Computed values

crystal & symmetry & system & theory & remark & result \\
\hline
RuMoV2 & P4/mmm, tetragonal & neutral antisite vanadium on the ruthenium sublattice, supercell of 32 atoms & HSE06 & - & electronic DOS in a window of about ±0.4 eV centered on the Fermi energy 0.398 states/eV per atom \\
CdGa2O4 & P-42m & neutral Cd vacancy, 28-atom cell, from the pure elements & WC & doubtful: it includes the strain energy of another functional's geometry & ΔEf 5.17 eV \\
Zr4NbGa3 & I4/mcm & Ta substituting for Zr, 6.25% Ta & r²SCAN & - & lattice parameter a 10.74 Å; c-axis length 5.285 Å; average nearest-neighbor distance at the 15-coordinate dopant site 3.141 Å; relative change in volume per atom -0.953 % \\
purple plague (AuAl2) & Fm-3m & Sn substituting for Au, 12.5% Sn & OFR2 & - & electronic DOS in a window of about ±0.4 eV centered on the Fermi energy 0.237 states/eV per atom \\
AuPdV2Ti4 & Pm, monoclinic & - & r²SCAN & - & atomic volume 15.4 Å3/atom \\
SrNiTeO6 & P312 & (11-20) surface, 7.5 Å film & HSE06 & doubtful: the cells may be in different spin or electronic states, so their differences needn't come from the stated change & specific surface energy 1.38 J m-2 \\
GaBP2 & P3m1 & (11-20) surface, 8.7 Å film & MS0 & - & ionization energy 5.38 eV \\
AgZnGa & I4mm & - & r²SCAN & - & lattice parameter a 3.494 Å; c-axis length 8.039 Å \\
Nb2Mg2O7 & P-1, triclinic & neutral Vac_O center (site 5 of 7), 44-atom supercell, referenced to the pure elements & GAM & doubtful: it includes the strain energy of another functional's geometry & ΔEf 5.19 eV \\
ReTaSi & P31m, trigonal & neutral Re_Si center (6-fold site), 27-atom supercell, referenced to the pure elements & r²SCAN & - & ΔEf 2.79 eV \\
Bi2CuCa & P4/nmm, tetragonal & Sn_Bi center (8-fold site), 1-in-16 replacement & r²SCAN & - & electronic DOS in a window of about ±0.4 eV centered on the Fermi energy 0.433 states/eV per atom \\
InAg2Au3 & P-6m2, hexagonal & - & r²SCAN & - & atomic volume 18.3 Å3/atom \\